A Ga atom (bonded to 4 O and 1 H; to 4 O without the defect; 1.86 Å from the defect) at an O vacancy holding one H (charge +1; as H on metal; the missing O was bonded to 1 Ga and 2 Zn; nearest metals Zn at 1.9 Å, Zn at 2.1 Å, Ga at 2.1 Å, Zn at 2.8 Å and In at 3.3 Å) in InGaZnO4 (amorphous) was studied in r²SCAN (remark: not checked against measurements; a learned potential made the glass; includes a lasting rearrangement of the glass; without the cell's charged background, about 0.2 eV higher per unit of positive charge; with the core hole its sign may differ), where its initial-state Ga 1s core-level binding energy shift relative to the Ga average in the defect-free film equals 0.20 eV and its ΔE_B(Ga 1s, initial state) with respect to the same site in the defect-free cell equals 0.34 eV.